Calculated properties

| Formula | Space group | Case | Method | Remark | Result |
|---|---|---|---|---|---|
| CoNi2Cu | P4/mmm | - | HSE06 hybrid DFT | doubtful: the cells may be in different spin or electronic states, so their differences needn't come from the stated change | DOS near EF (about ±0.2 eV) 0.268 states/eV per atom; spin polarization near EF -28.75 %; maximum local spin moment 2.245 Bohr magnetons |
| PtAu5Ag4 | P4/mmm | - | r2SCAN meta-GGA | - | lattice constant a 2.880 Å; cell parameter along the c axis 20.65 Å |
| Cr2Ag2SbS6 | C2/m | (010) surface, t_film = 16.1 Å | DFT (PBEsol) | - | magnetic moment 0.45 μ_B/atom |
| Ta2Si | I4/mcm | cadmium replacing tantalum (CdTa), 1 out of 16 | r²SCAN+rVV10 | - | DOS near EF (about ±0.4 eV) 0.515 states/eV per atom |
| Nb8W | I4/mmm | (110) surface, 13.8 Å film | GAM | - | DOS near EF (about ±0.2 eV) 1.337 states/eV per atom |
| ZrRh2 | Pnma | - | DFT (PBEsol) | - | DOS near EF (about ±0.4 eV) 0.703 states/eV per atom; Voigt–Reuss–Hill shear modulus 59.68 GPa; Young's modulus (Voigt–Reuss–Hill average) 163.4 GPa; Voigt-Reuss-Hill Poisson ratio ν_VRH 0.369; polycrystalline longitudinal sound velocity 5.244 km s⁻¹; transverse wave speed cT in a polycrystalline solid 2.387 km s⁻¹ |
| Y3CTe | Cmcm | (110) surface, t_film = 14.6 Å | SOGGA | - | work function φ 2.93 eV |
| CdHg2Zn2Se5 | R3m | (11-20) surface, t_film = 8.4 Å | HISS | - | calculated min. direct gap 2.210 eV |